Computed values

crystal & symmetry & case & method & remark & result \\
\hline
alpha-gallium(III) nitride & - & $\mathrm{As_{N}}$–$\mathrm{B_{Ga}}$ complex, charge +2, C1 symmetry, local vibrational mode: the 2nd highest of 8 & r2SCAN meta-GGA & - & share of the mode's kinetic energy (on the defect's B) 0.68; share of the mode's kinetic energy (on an N 1.55 Å from the defect's B) 0.15; share of the mode's kinetic energy (on an N 1.54 Å from the defect's B) 0.07; share of the mode's kinetic energy (on an N 1.53 Å from the defect's B) 0.04; angle of the motion from the c axis (for the defect's B) 52 degrees \\
ZB indium(III) phosphide & - & $\mathrm{Be_{In}}$–$\mathrm{Si_{In}}$ complex, charge 0, Cs symmetry, local vibrational mode: the 4th highest of 12 found about its light atoms, shared by the defect's Be and Si & r2SCAN meta-GGA & further local modes may be missing; the cell may be too small & share of the mode's kinetic energy (on the defect's Si) 0.51; share of the mode's kinetic energy (on the defect's Be) 0.14; share of the mode's kinetic energy (on a P 2.33 Å from the defect's Si) 0.13; share of the mode's kinetic energy (on a P 2.32 Å from the defect's Si, the higher in share of 2 such) 0.07; share of the mode's kinetic energy (on a P 2.32 Å from the defect's Si, the lower in share of 2 such) 0.06; share of the mode's kinetic energy (on a P 2.34 Å from the defect's Si) 0.04 \\
4H-carborundum & P6$_3$mc & $\mathrm{B_{Si}}$–$\mathrm{C_{Si}}$ complex, 4H polytype, charge 0, C1 symmetry, local vibrational mode: the 3rd highest of 5 found about its light atoms, mostly of atoms other than the defect's C and B, in a phonon gap & r2SCAN meta-GGA & further local modes may be missing & share of the mode's kinetic energy (on a C 1.69 Å from the defect's C, the higher in share of 2 such) 0.03; share of the mode's kinetic energy (on a C 1.69 Å from the defect's C, the lower in share of 2 such) 0.02 \\
2H-WSe2 & P63/mmc & Mo on W's site next to interstitial H, 2H polytype, at the measured lattice, charge +1, Cs symmetry, local vibrational mode: the highest of 3 found about its light atoms & r2SCAN meta-GGA & - & share of the mode's kinetic energy (on the defect's H) 1; angle of the motion from the c axis (for the defect's H) 90 degrees \\
hexagonal La2O3 & P-3m1 & N on O's site next to Si on La's site, charge +2, at a 4-fold site of O, C1 symmetry, local vibrational mode: the 3rd highest of 5 & r2SCAN meta-GGA & - & share of the mode's kinetic energy (on an O 1.68 Å from the defect's Si) 0.52; share of the mode's kinetic energy (on an O 1.65 Å from the defect's Si) 0.13; share of the mode's kinetic energy (on an O 1.66 Å from the defect's Si) 0.12; share of the mode's kinetic energy (on the defect's N) 0.10; share of the mode's kinetic energy (on the defect's Si) 0.10; share of the mode's kinetic energy (on an O 1.53 Å from the defect's N) 0.02 \\
2H-tungsten disulphide & P6$_3$/mmc & $\mathrm{N_{S}}$–$\mathrm{Va_{S}}$ complex, 2H polytype, at the measured lattice, charge -1, C1 symmetry, local vibrational mode: the 4th highest of 4, mostly of atoms other than the defect's N, in a phonon gap & r2SCAN meta-GGA & - & share of the mode's kinetic energy (on a W 2.02 Å from the defect's N) 0.34; share of the mode's kinetic energy (on a W 1.99 Å from the defect's N) 0.28; share of the mode's kinetic energy (on a W 2.05 Å from the defect's N) 0.22 \\
alpha-quartz GeO2 & P3121 & Si on Ge's site, charge 0, C2 symmetry, local vibrational mode: the 6th highest of 10, in a phonon gap & r2SCAN meta-GGA & - & share of the mode's kinetic energy (on the defect's Si) 0.34; share of the mode's kinetic energy (on an O 1.63 Å from the defect's Si, the higher in share of 2 such) 0.22; share of the mode's kinetic energy (on an O 1.63 Å from the defect's Si, the lower in share of 2 such) 0.20; share of the mode's kinetic energy (on a nearby Ge, the higher in share of 2 such) 0.07; share of the mode's kinetic energy (on a nearby Ge, the lower in share of 2 such) 0.07; angle of the motion from the c axis (for the defect's Si) 3 degrees \\
zinc-blende aluminium arsenide & F$\bar{4}$3m & $\mathrm{Si_{Al}}$–$\mathrm{H_{i}}$ complex, charge 0, C3v symmetry, local vibrational mode: the 2nd highest of 2, a bend or wag of H across its bond to Si, 2-fold degenerate & r2SCAN meta-GGA & - & share of the mode's kinetic energy (on the defect's H) 0.98 \\
monoclinic ZrO2 & P21/c & C on O's site next to Ge on Zr's site, charge +4, at a 3-fold site of O, C1 symmetry, local vibrational mode: the 2nd highest of 3, mainly a stretch of O-C & r2SCAN meta-GGA & - & share of the mode's kinetic energy (on the defect's C) 0.65; share of the mode's kinetic energy (on an O 1.28 Å from the defect's C) 0.34 \\